According to r²SCAN+U, YCr2O6 (P-31m) has a zz component of the O electric-field-gradient tensor in its principal axis system of -1.05 ×10²¹ V/m², a ηQ(O) of 0.04, an O NQCC (absolute value) of 0.653 MHz and a highest-frequency O NQR line of 0.196 MHz.

According to r2SCAN meta-GGA, orthorhombic KCN (Pmmn) has a zz component of the K electric-field-gradient tensor in its principal axis system of -0.82 ×10²¹ V/m², a ηQ(K) of 0.57, a K NQCC (absolute value) of 1.19 MHz, a highest-frequency K NQR line of 0.629 MHz, a zz component of the C electric-field-gradient tensor in its principal axis system of -7.99 ×10²¹ V/m² and a ηQ(C) of 0.01.